First-principles data

[MS-PBEl] WMo2Cr(1 1 0) surface (P4/mmm), 6.5 Å thin film: work function = 4.6 eV
[HISS+SOC] TiPtSi2(1 0 0) surface (Pmn21), 10.0 Å thin film: near-Fermi-level density of states (DOS, window half-width ≈ 0.2 eV) = 0.301 states/eV per atom
[r²SCAN] Zr2Nb2Pd (I4/mmm): cell volume per atom = 19 Å3/atom
[PBEsol] HfZr2Ti5N4 (Pmm2), C_{N} (next to 1 Hf and 5 Ti), substituted fraction x = 1/12: energy of substitution = 2.1 eV
[HSE06] Ga5P4Sb (Cm): calculated direct band gap = 1.544 eV
[r2SCAN+SOC] Sc3CoIn3Ge2 (P31m), Pb_{Ge}, substituted fraction x = 1/6: near-Fermi-level density of states (DOS, window half-width ≈ 0.4 eV) = 0.433 states/eV per atom
[r²SCAN] Ir3RhIn4 (I4/mmm), neutral Vac_{Ir} (14-fold site), supercell of 32 atoms: average outward displacement of the defect's nearest neighbors = -0.035 Å, greatest distance moved by any host atom = 0.078 Å
[r2SCAN+D3(BJ)] SnTeS4 (Pmn21), Bi substituting for Te, 1 in 4: energy of substitution = -0.6 eV
[r²SCAN] AgCu3Al3 (R3m): near-Fermi-level density of states (DOS, window half-width ≈ 0.2 eV) = 0.285 states/eV per atom
[HSE03] Fe5Ni(0 1 0) surface (C2/m), 14.6 Å thin film (remark: not the ground state): near-Fermi-level density of states (DOS, window half-width ≈ 0.2 eV) = 0.396 states/eV per atom, electron spin polarization in an energy window around EF = -44.06 %, largest local spin magnetic moment μ_spin = 3.270 μ_B
[r²SCAN] Ga2SiSe (I-42d): reciprocal of the direction-averaged inverse hole effective mass = 0.205 m_0, isotropic shear modulus μ (Hill approximation) = 38.25 GPa, VRH Young's modulus = 95.83 GPa, single-crystal elastic constant C11 = 98.48 GPa, single-crystal elastic constant C12 = 49.09 GPa, single-crystal elastic constant C13 = 45.60 GPa
[HSE06] NiRhF6 (R-3): largest local spin magnetic moment μ_spin = 1.789 μ_B
[rev-vdW-DF2] Sc4IrZn3 (P4/mmm), neutral Ir vacancy, 32-atom cell: near-Fermi-level density of states (DOS, window half-width ≈ 0.4 eV) = 0.712 states/eV per atom
[HISS] Ba5Ga2Sb (Fmmm), neutral Vac_{Ba} (site 1 of 3), supercell of 32 atoms: near-Fermi-level density of states (DOS, window half-width ≈ 0.4 eV) = 0.765 states/eV per atom
[rVV10] In2TeSe (R-3m): near-Fermi-level density of states (DOS, window half-width ≈ 0.4 eV) = 0.486 states/eV per atom
[vdW-DF2] Ti3ZnCN (P-3m1), neutral N vacancy, 48-atom cell: near-Fermi-level density of states (DOS, window half-width ≈ 0.4 eV) = 0.559 states/eV per atom